Calculated properties

optPBE-vdW run on orthorhombic Au₄PdSn₃ in Pmm2 finished: density of electronic states g(E) within roughly 0.2 eV on either side of the Fermi level = 0.437 states/eV per atom